First-principles data

## gas-phase reaction Al(C2H5)2(EtCp) → Al(C2H5)2(CH3) + cyclo[C(CH2)CHCHCHCH]
r2SCAN+rVV10//PBE0-D3(BJ) results
remark: the same calculation in ωB97M-V missed its lab check on main-group barriers; a bond opens before this saddle, over an unknown barrier
activation enthalpy at 298 K (one step): 170.2 kJ/mol

## gas-phase abstraction Ir(acac)(cod) + H → Ir(CH3C(O)CHC(CH2)O)(cod) + H2, acac: acetylacetonate, cod: 1,5-cyclooctadiene
PW6B95-D3(BJ)//ωB97X-D3(BJ) results
remark: the same calculation in ωB97M-V missed its lab check on activation energies
activation enthalpy at 298 K (from separated reactants, doublet path): 18.4 kJ/mol

## gas-phase reaction HfI4 + Si(OH)3(Si(OH)3) → Hf(Si(OH)3)I3 + SiI(OH)3, second reactant: a molecular model of an oxygen vacancy, which is an Si-Si bond; surface modeled: silica
PW6B95-D3(BJ)//ωB97X-D3(BJ) results
remark: not checked against measurements; the saddle lies below the separated products; another of the model's groups binds in the highest saddle, which may lie too low
activation enthalpy at 298 K (from separated reactants, singlet path): 35.9 kJ/mol

## gas-phase reaction GaH2(OiPr) → GaH3 + Me2CO
CCSD(T)//PBE0-D3(BJ) results
remark: not checked against measurements; the saddle lies below the separated products
activation enthalpy at 298 K (one step): 115.9 kJ/mol